Computed values

[r2SCAN+rVV10] hexagonal C(0001)/YVO4(100): shortest distance across = 2.78 Å, interface dipole = -0.394 eV
[r2SCAN+rVV10 with HSE06 band edges] FePt(101) contact to CaMg2Bi2(0001) (remark: this method failed a lab check: a barrier's change between two metals on one substrate): electron barrier = 0.405 eV
[r2SCAN meta-GGA] Sb on top of AlP(110): interface energy = 0.773 J/m²
[r2SCAN+rVV10 with HSE06 band edges] Cs2PtC2(10-10)/La2Zr2O7(110) interface: valence offset (film less substrate) = 3.45 eV, conduction offset (film less substrate) = -0.587 eV